A Ga-for-Sn substitution (next to 3 Ag and 6 Lu) in LuAgSn (P31m) (site fraction 1/9) was studied in GGA-PBEsol, where its density of states within about 0.4 eV of the Fermi level equals 0.269 states/eV per atom.

Within GGA-PBEsol, a neutral Se-site vacancy in Cu₂BiInSe₄ (I-42m) (32-atom cell, μi = μi(pure element)) is found to have a formation energy of 1.53 eV.

Within HSE06, a (100)-oriented surface of BaIr₂In₅ (Immm) (slab thickness = 8.7 Å) is found to have a density of states within about 0.2 eV of the Fermi level of 0.503 states/eV per atom.

A (001)-oriented surface of YNiO₃ (Pnma) (slab thickness = 5.1 Å) was studied in CHGNet 0.3.0 (machine-learned potential), where its surface energy equals 0.88 J/m².

Within r²SCAN, a B-for-C substitution in Ge₃SiC (C2/m) (site fraction 1/6) is found to have a density of states within about 0.4 eV of the Fermi level of 0.117 states/eV per atom.

A Se-for-S substitution (4-fold site) in YCuS₂ (Pnma) (site fraction 1/16) was studied in r²SCAN, where its lattice constant a equals 13.51 Å, its lattice constant b equals 3.951 Å, its lattice constant c equals 6.254 Å, its mean distance from the doped site to its nearest neighbour equals 2.418 Å and its change in volume per atom equals 0.789 %.

HfNi₂ZnAl₄ (I4/mmm) was studied in TM, where its density of states within about 0.4 eV of the Fermi level equals 0.381 states/eV per atom.

Within r²SCAN, a Na-for-Al substitution in CuAl₂O₄ (I4₁/amd) (site fraction 1/8) is found to have a density of states within about 0.4 eV of the Fermi level of 0.259 states/eV per atom, a spin polarisation near the Fermi level of -91.48 %, a net spin moment of the cell of 6 μB and a largest spin moment on one atom of 0.812 μB.

Within r²SCAN, the (100) surface of Y2Co2Ga (Cmmm) (7.4 Å film) (remark: doubtful) is found to have a work function of 3.41 eV.

Within HSE06, Ti₆O (C2/m) is found to have a density of states within about 0.4 eV of the Fermi level of 0.511 states/eV per atom.

A Sc-for-Hf substitution in HfSn₃S₇Te (P3m1) (site fraction 1/4) was studied in PET-MAD-S 1.6 (machine-learned potential) (remark: doubtful: it includes the strain energy of another functional's geometry), where its substitution energy equals 0.52 eV.

BaInGa2Ge (C2) was studied in GGA-PBEsol, where its bulk modulus equals 50 GPa.

HfVS₂Se₂ (Cm) was studied in PBEsol+SOC, where its net magnetic moment equals 0.18 μB per atom.

Within r2SCAN+SOC, an I-for-S substitution in HfZrCS (P6₃mc) (site fraction 1/8) (remark: doubtful) is found to have a density of states within about 0.4 eV of the Fermi level of 0.252 states/eV per atom.

Within SCAN+rVV10, a neutral Te-site vacancy (site 2 of 4) in Cd₆SSeTe₄ (Cm) (24-atom supercell) is found to have a theoretical widest gap near the Fermi level of 0.898 eV and a theoretical gap between filled and empty levels of 0.898 eV.

Within GGA-PBEsol, V₅RuGe₂ (P-4m2) is found to have a density of states within about 0.4 eV of the Fermi level of 0.614 states/eV per atom.

Within optB86b-vdW, a (100)-oriented surface of Cd₂HgSe₂Te (Imm2) (slab thickness = 11.0 Å) (remark: doubtful: it includes the strain energy of another functional's geometry) is found to have a surface energy of 0.36 J/m².

Within HISS, a neutral Zn-on-Nb antisite in Nb3Zn (Pm-3n) (32-atom cell) is found to have a density of states within about 0.4 eV of the Fermi level of 0.830 states/eV per atom.

A neutral Se-site vacancy (site 2 of 2) in MnCr₂GeSe₆ (R3) (30-atom cell, μi = μi(pure element)) was studied in r2SCAN+rVV10 (remark: doubtful: it includes the strain energy of another functional's geometry), where its formation energy equals 1.79 eV.

Within r²SCAN, a (010)-oriented surface of Hf₂Co₄Ga₃ (C2/m) (slab thickness = 8.6 Å) is found to have a mean distance to the nearest neighbour of 2.473 Å, a distance between the film's outermost nuclei of 6.905 Å and a shortest distance between two atoms of 2.417 Å.

A Tl-for-Si substitution in InSiTe₃ (P-31m) (x_Tl = 25%) was studied in r2SCANh (remark: doubtful: a missing or small moment may come from starting with too little spin, or none), where its net spin moment of the cell equals 0.000 μB and its largest spin moment on one atom equals 0.000 μB.

Within HSE06, a 2D sheet of Pb₂Bi₂S₅ (P-3m1) (thickness 1 layer) is found to have a theoretical band gap of 1.40 eV.

Within rev-vdW-DF2, AgCu2Al2 (P4/mbm) is found to have a density of states within about 0.4 eV of the Fermi level of 0.267 states/eV per atom.

A (010)-oriented surface of Sc₅SeS₅ (P-1) (slab thickness = 10.9 Å) was studied in GGA-PBEsol, where its work function equals 3.57 eV.